With DFT (r2SCAN), we obtain for an O atom (bonded to 1 In and 3 Zn; 3.27 Å from the defect) at an O vacancy (charge 0; the missing O was bonded to 2 In and 2 Zn; nearest metals Zn at 1.7 Å, In at 1.8 Å, In at 2.1 Å, Zn at 2.9 Å and Zn at 3.5 Å) in amorphous InZnO_x (In/Zn = 1/2) (remark: such values missed their lab check; a learned potential made the glass; it may ionize in a larger cell) a ¹⁷O quadrupole coupling constant (C_Q) of 2.34 MHz and a η (EFG) of 0.11. Calculations on the reaction C4H9S* → C4H8 + SH* at a full inhibitor layer of butanethiol (bound by BuSH + NH2* → C4H9S* + NH3; 3.4 per nm²) on (2×1)-reconstructed Si(100) with each dimer capped by one NH2 and one H (NH2 groups all on the same side of the row) (1.18 nm² cell) with transition-state theory on optB88-vdW//r2SCAN+rVV10 (remark: r2SCAN+rVV10 missed its lab check on layers' densities and losses) yield a log10 of the net rate per site in s⁻¹ at 150 °C, ignoring competing reactions of -11.7, a log10 of the net rate per site in s⁻¹ at 250 °C, ignoring competing reactions of -6.7, a log10 of the net rate per site in s⁻¹ at 350 °C, ignoring competing reactions of -3.2 and a log10 of the net rate per site in s⁻¹ at 450 °C, ignoring competing reactions of -0.7. With r2SCAN+rVV10//rev-vdW-DF2, we obtain for the Ir(acac)3 adsorbate on the (111) face of Ir bearing an adlayer of 15.5 silicon atoms per square nanometer (1.61 nm² cell, acac: acetylacetonate) (remark: the same calculation in rev-vdW-DF2 missed its lab check on clean surfaces) a binding energy to the surface (negative if bound) of -0.79 eV. With DFT (r2SCAN), we obtain for a vacancy of Sn next to interstitial H in α-SnO (P4/nmm) (charge -1, atom: O with 1 H at 0.97 Å and 3 Sn at 2.29 to 2.34 Å, 1.0 Å from the defect) a QTAIM atomic charge of O in the ground state of -1.35 e and a shift in the QTAIM atomic charge of O from its value in the defect-free crystal of -0.03 e. Calculations on AuGa2 (Fm-3m) with r2SCAN + Boltzmann transport (remark: this method missed its lab check) yield a λ_mfp at 295 K, from ρλ/ρe-ph of 10.3 nm and an electronic mean free path at 295 K, weighted by contribution to the current of 11.2 nm. Calculations on a T-phase (P42/nmc) Hf0.5Zr0.5O2 (110) film with 6 layers of metal ions and vacuum on both sides (indexed on a 3.6 × 3.6 × 5.2 Å cell, Hf and Zr in alternate planes, at -3% biaxial strain, bare) with one-shot HSE06 on r2SCAN+rVV10 orbitals and geometries (remark: not checked against measurements; it may have no barrier to the lower form; only metastable; the k-mesh can miss a band edge) yield a bulk-referenced electron affinity (average of the two surfaces) of 3.26 eV. With ωB97X-D3(BJ), we obtain for gaseous Ta(O)H⁻ (doublet, anion of: hydridooxotantalum) a Hirshfeld charge on Ta of -0.27 e, a Hirshfeld charge on O of -0.50 e, a Hirshfeld charge on H of -0.23 e, a net Hirshfeld spin population at the Ta site of 1.00, a net Hirshfeld spin population at the O site of -0.02 and a net Hirshfeld spin population at the H site of 0.01. Calculations on a Zn atom (neighbours O at 1.98, 2.02 and 2.05 Å; H at 1.89 Å; nearest metal Zn at 2.82 Å; 1.89 Å from the defect) at an O vacancy holding two H (charge +1; as two H on metals; the missing O was bonded to 4 Zn; nearest metals Zn at 1.8 Å, Zn at 1.9 Å, Zn at 1.9 Å, Zn at 2.1 Å and Ga at 3.5 Å) in a-In–Ga–Zn–O with cation ratio In:Ga:Zn = 5:1:6 with DFT (r2SCAN) (remark: a learned potential made the glass; the structure isn't a minimum in HSE06; the isotropic part lacks core polarization; this form is never the stable one in HSE06) yield a ⁶⁷Zn isotropic hf coupling of -9.9 MHz, a ⁶⁷Zn hyperfine tensor eigenvalue closest to zero of -2.0 MHz, a principal ⁶⁷Zn hyperfine coupling constant of intermediate magnitude of -13.0 MHz and a ⁶⁷Zn hyperfine coupling Azz (largest-magnitude principal value) of -14.7 MHz. With ωB97X-D3(BJ), we obtain for gaseous SiF4(PMe3)⁺ (doublet, in loosely held pieces, cation of: tetrafluoro(trimethylphosphine)silicon) a Hirshfeld charge on Si of 0.70 e, a minimum Hirshfeld charge on a single F atom of -0.17 e, a highest Hirshfeld charge on any F atom of -0.15 e, a net Hirshfeld spin population at the Si site of 0.01, a lowest spin population on an individual fluorine atom from Hirshfeld analysis of 0.00 and a maximum Hirshfeld spin population on a single F atom of 0.01. Calculations on an O dangling bond backed by one Hf near the amorphous HfO2/monolayer WSe2 interface (1.2 Å into the amorphous HfO2 from interface 1, total charge 0, reaction: O-H + H′2 → O-H′ + HH′) with HISS (remark: one path at one site in one model; more than one step, with one saddle converged; not checked against measurements) yield an ETS − [E(neutral passivated site) + E(H2, gas)] of 0.81 eV. Calculations on a Zn atom (bonded to 3 O; to 4 O without the defect; 1.51 Å from the defect) at an O vacancy (charge 0; the missing O was bonded to 1 Ga and 3 Zn; nearest metals Zn at 1.5 Å, Zn at 1.6 Å, Zn at 1.6 Å, Ga at 2.7 Å and In at 3.5 Å) in a-In–Ga–Zn–O with cation ratio In:Ga:Zn = 1:2:1 with LAK on r2SCAN geometries (remark: such values missed their lab check; a learned potential made the glass; the sign means little, as η is near 1) yield a nuclear quadrupole coupling constant C_Q of ⁶⁷Zn of 22.0 MHz. With r2SCAN with HSE06 band edges, we obtain for a Pt_i center in monoclinic ZrO2 (P21/c) (remark: a lower state may be missing; spin-orbit coupling matters here, and is left out; less sure for a partly filled d or f shell; the host's gap may be too narrow) a (0/2+) transition level above the valence band of 3.27 eV and a (0/2+) transition level below the conduction band of 1.93 eV. Calculations on a single Ge-for-Si substitution 3.1 Å beneath the terminating Ni layer of δ-Ni2Si(100) (axes b < a < c) with BEEF-vdW on rescaled rev-vdW-DF2 geometries (remark: the same calculation in rev-vdW-DF2 missed its lab check on pure metals) yield a segregation energy relative to the equivalent site 3.5 Å below the surface (negative if this site is favored) of 0.00 eV. With ωB97M-V/SMD//B3LYP-D4, we obtain for the aqueous cleavage of the Sc-O bond of Sc(OH)F(H2O)-OSc(OH)2(H2O) (a cluster model of Sc2O3) by HCl (3 further explicit waters, etchant at 1 mol/L, its parts already together, a path on which the metal first binds the new group) (remark: this method missed its lab check; the change with temperature is unreliable; the metal has fewer neighbors than in many solids, so may react far more easily than its film; the metal may hold too few waters; ωB97M-V's barriers on metals are below measured ones; forms with a further bridge, which can be much lower, were left out) a maximum Gibbs energy rise from the reactants or any minimum to a later transition state at 80 °C of 63.1 kJ mol⁻¹ and a per-bond log10 TST rate (rate in s⁻¹) for 1 M preassociated etchant at T = 80 °C of 3.5. Calculations on the O3 + bare siloxane-terminated α-quartz SiO2(0001) system (coverage 0.70 per nm², intact) with r2SCAN+rVV10 yield a total Bader charge summed over the adsorbate atoms, net of nuclear charge of -0.01 e and a shift in the local vacuum level above the surface upon adsorption of 0.01 eV. Calculations on an isolated neutral P–La atom pair (lowest electronic state found) with scalar-relativistic r2SCAN yield an E(HOMO) at a distance of 0.6 Å of -4.07 eV, an E(HOMO) at a distance of 0.7 Å of -4.16 eV, an E(HOMO) at a distance of 0.8 Å of -4.12 eV, an E(HOMO) at a distance of 0.9 Å of -3.44 eV, an E(HOMO) at a distance of 1 Å of -4.04 eV and an E(HOMO) at a distance of 1.1 Å of -2.73 eV.